According to PBEsol, the band of the bend of CH bonded to two C and Ru (the 2nd highest in wavenumber of 5 such; one mode per cell) at the reacting site before the step O-Ru(C5H5)* + HCOOH → O-Ru(O2CH)* + CpH (earlier: RuCp2 binds at O-H and loses Cp as CpH) on Q³ α-cristobalite SiO2(101) surface (4.9 SiOH nm⁻²) (1.6 nm² supercell) (remark: such values missed their lab check in r2SCAN+rVV10) has a harmonic wavenumber of 1213 cm-1. According to PBEsol, the band of the antisymmetric W-F stretch of F bonded to W (one mode per cell) at the reacting site after the step O-H* + WF6 → O-WF5* + HF on amorphous InGaZnO4 surface model (OH coverage = 6.9 nm⁻²) (1.2 nm² supercell) (remark: such values missed their lab check in r2SCAN+rVV10; one small patch, and a learned potential made the glass; the product may have lower forms) has a harmonic wavenumber of 584 cm-1.